Computed values

Within r2SCAN meta-GGA, SrPd2Ga3 (space group P6/mmm) is found to have a reflectance (450 nm) of 45 %, a reflectance (550 nm) of 53 %, a reflectance (633 nm) of 66 % and a reflectance (650 nm) of 68 %.
Within r2SCAN meta-GGA, monoclinic Mg8Au2Sn (space group Cm) is found to have a reflectance (450 nm) of 71 %, a reflectance (550 nm) of 73 %, a reflectance (633 nm) of 70 % and a reflectance (650 nm) of 70 %.
rhombohedral BaRh6Ga12 (space group R-3m) was studied in r2SCAN meta-GGA, where its reflectance (450 nm) equals 49 %, its reflectance (550 nm) equals 49 %, its reflectance (633 nm) equals 54 % and its reflectance (650 nm) equals 55 %.
Within r2SCAN+rVV10, tetragonal Sr2CaInO (space group P4/mmm) is found to have a reflectance (450 nm) of 37 %, a reflectance (550 nm) of 35 %, a reflectance (633 nm) of 33 % and a reflectance (650 nm) of 32 %.
orthorhombic Y3AlC3 (space group Pmma) was studied in r2SCAN+rVV10, where its reflectance (450 nm) equals 40 %, its reflectance (550 nm) equals 41 %, its reflectance (633 nm) equals 40 % and its reflectance (650 nm) equals 40 %.
tetragonal Sr2Sc2Sn2O (space group I4/mmm) was studied in r2SCAN meta-GGA, where its reflectance (450 nm) equals 40 %, its reflectance (550 nm) equals 41 %, its reflectance (633 nm) equals 39 % and its reflectance (650 nm) equals 38 %.
rhombohedral BaSr2Pt7B2 (space group R-3m) was studied in r2SCAN meta-GGA, where its reflectance (450 nm) equals 48 %, its reflectance (550 nm) equals 51 %, its reflectance (633 nm) equals 58 % and its reflectance (650 nm) equals 60 %.
Within r2SCAN meta-GGA, rhombohedral MgNiAs (space group R-3m) is found to have a reflectance (450 nm) of 34 %, a reflectance (550 nm) of 32 %, a reflectance (633 nm) of 37 % and a reflectance (650 nm) of 36 %.
BiPuO4 (space group I41/amd) was studied in r2SCAN+U, where its reflectance (450 nm) equals 19 %, its reflectance (550 nm) equals 18 %, its reflectance (633 nm) equals 14 % and its reflectance (650 nm) equals 14 %.
Within r2SCAN meta-GGA, rhombohedral Al8C3N4 (space group R-3m) is found to have a reflectance (450 nm) of 16 %, a reflectance (550 nm) of 16 %, a reflectance (633 nm) of 14 % and a reflectance (650 nm) of 14 %.
hexagonal Mg2Ni7Al12 (space group P-6) was studied in r2SCAN meta-GGA, where its reflectance (450 nm) equals 52 %, its reflectance (550 nm) equals 52 %, its reflectance (633 nm) equals 57 % and its reflectance (650 nm) equals 58 %.
Within r2SCAN meta-GGA, tetragonal SrPd2In2 (space group P4/nmm) is found to have a reflectance (450 nm) of 49 %, a reflectance (550 nm) of 71 %, a reflectance (633 nm) of 73 % and a reflectance (650 nm) of 74 %.